{"formula": "SnSiO4", "sg": "Cmmm", "case": "on the lattice of GeSiO4", "xc": "GW (G0W0@PBE)", "computed min. direct gap [eV]": 6.444}
{"formula": "orthorhombic TiMo intermetallic", "sg": "Cmmm, no. 65", "xc": "PBEsol", "cell volume per atom [Å³/atom]": 15.4}
{"formula": "TiO2", "sg": "P6222", "xc": "WC", "CBM effective mass [m₀]": 1.13, "experiment": "TiO2 (anatase, I41/amd): electron mass 1 m_e (single crystal)"}
{"formula": "tetragonal lead iodide PbI2", "sg": "P42/mnm, no. 136", "xc": "PBE", "D_calc [g/cm^3]": 5.324, "average nearest-neighbour interatomic distance [Å]": 3.256, "a-axis lattice constant [Å]": 7.692, "lattice constant c [Å]": 4.861, "mean bond length between the Pb site and its 6 nearest neighbours [Å]": 3.261, "experiment": "PbI2 (hexagonal, P-3m1): density 6.18 g/cm³"}
{"formula": "hexagonal Si", "sg": "P63/mmc, no. 194", "xc": "PBEsol", "remark": "doubtful", "average band velocity magnitude at EF [10⁵ m/s]": 14.11}
{"formula": "In2PAs", "sg": "P-4m2", "case": "+1% uniaxial strain along [100]", "xc": "GFN1-xTB (tight binding)", "E_strained − E_unstrained [meV per atom]": 0.467, "uniaxial stress (+ tensile, − compressive) [GPa]": 0.555}
{"formula": "trigonal copper zinc oxide CuZnO2", "sg": "P3m1, no. 156", "xc": "MACE-MPA-0 (machine-learned potential)", "remark": "without LO-TO splitting", "highest optical phonon frequency at Γ [1/cm]": 476}
{"formula": "hexagonal FeCo9 intermetallic", "sg": "P-6m2, no. 187", "xc": "PBEsol", "remark": "doubtful: it includes the strain energy of another functional's geometry", "formation energy per atom [eV per atom]": 0.03}